First-principles data

We ran rVV10 on Si substituting for S in 2H-NbS2 [P63/mmc] (1 in 16) and found that its substitution energy E_sub is 2.25 eV. When a Hf substitutional on Ti (Hf_Ti) in ZrTiTa₂N₄ [#25] (site fraction 1/4) is calculated with PET-MAD-S 1.6 (machine-learned potential), the substitution energy E_sub is -0.11 eV. We ran MS1 on an Os substitutional on Ru (Os_Ru) in Ru₃Sn₇ [#229] (site fraction 1/12) (remark: doubtful: it includes the strain energy of another functional's geometry) and found that its substitution energy E_sub is 0.85 eV. When a S substitutional on Br (S_Br) in a sheet of CdMn₂Br₆ (site fraction 1/24) is calculated with PBEsol, the substitution energy E_sub is 1.23 eV.